When TlGaAl3As5 in Imm2 is calculated with SevenNet-0 (machine-learned potential), the formation energy is -0.34 eV per atom.
When LaPdAu₂ in R3m, rhombohedral is calculated with r2SCAN+D3(BJ)-ATM, the formation energy is -0.71 eV per atom.
We ran RPA@PBEsol on Cu₂NiCo in P4/mmm, tetragonal (remark: doubtful: it includes the strain energy of another functional's geometry) and found that its formation energy is 0.12 eV per atom.
When Sc₂RuCo in P4/mmm, tetragonal is calculated with OFR2, the formation energy is -0.44 eV per atom.
When Ba4Cu2Sb3P in Cm is calculated with DFT (PBEsol), the formation energy is -0.77 eV per atom.
When Cd₂Hg₅Te₇ in R3m, rhombohedral is calculated with DFT (r2SCAN), the formation energy is -0.30 eV per atom.
When LaYAuPd in F4̄3m, cubic is calculated with OFR2, the formation energy is -0.78 eV per atom.
When RbAgH₃ in I4/mmm, tetragonal is calculated with DFT (PBEsol), the formation energy is -0.03 eV per atom.
We ran r2SCAN+SOC on Cd₄HgZnS₆ in P3m1, trigonal and found that its formation energy is -0.74 eV per atom.
We ran MS0 on Ca3AlN3 in P4/mmm and found that its formation energy is -0.82 eV per atom.
When TlSbTe₂ in R3m, rhombohedral is calculated with r2SCAN+rVV10, the formation energy is -0.23 eV per atom.
When PdNb₂S₄Se₂ in C2/m, monoclinic is calculated with rVV10, the formation energy is -0.86 eV per atom.
When Sr₆Te₂S₃Se in C2, monoclinic is calculated with PET-OMat-S (machine-learned potential), the formation energy is -1.96 eV per atom.
When Ti₄N₅ in I4/m, tetragonal is calculated with MS-B86bl (remark: doubtful: it includes the strain energy of another functional's geometry), the formation energy is -1.42 eV per atom.
We ran hybrid DFT (HSE06) on Nb₂TaMo in Fm3̄m, cubic and found that its formation energy is -0.04 eV per atom.
When MgCd₃SeTe₃ in P3m1, trigonal is calculated with DFT (PBEsol), the formation energy is -0.52 eV per atom.